First-principles data

| formula | symmetry | case | theory | shear modulus [GPa] | Young's modulus [GPa] |
|---|---|---|---|---|---|
| Li2GeF6 | P42/mnm | - | r2SCAN | 35 | 88 |
| ScCr2Al4 | I4/mmm | no spin | r2SCAN | 94 | 230 |